Calculations on TbIrSn in P-62m with r²SCAN yield a volume of 21.1 Å³ per atom. With r²SCAN, we obtain for GaAg₃La₄ in Amm2 a maximum on-site magnetic moment of 0.17 μB, a μ_0M_s of 0.00 T, a magnitude of the spin polarization at the Fermi level of 0.00 % and an energetic preference for ferromagnetism over the lowest-lying alternative ordering of -5 meV per magnetic atom.